DFT results

Within r2SCAN meta-GGA, a Ga atom (neighbours O at 1.79, 1.83 and 1.88 Å; nearest metal Zn at 2.91 Å; 1.81 Å from the defect) at an O vacancy (charge +1; the missing O was bonded to 1 In, 1 Ga and 1 Zn; nearest metals Ga at 1.8 Å, In at 2.1 Å, Zn at 2.7 Å, Zn at 3.0 Å and Ga at 3.4 Å) in a-InGaZnO₄ (remark: not checked against measurements; a learned potential made the glass; this method's Ga and In couplings were 30 to 70% too small in two measured radicals; the isotropic part lacks core polarization; this form is never the stable one in HSE06) is found to have an isotropic hyperfine parameter for ⁶⁹Ga of 792 MHz, a gallium-69 principal hyperfine value of least magnitude of 748 MHz, a principal ⁶⁹Ga HFCC (middle in magnitude) of 753 MHz and a largest-magnitude principal value of the ⁶⁹Ga hyperfine tensor of 875 MHz.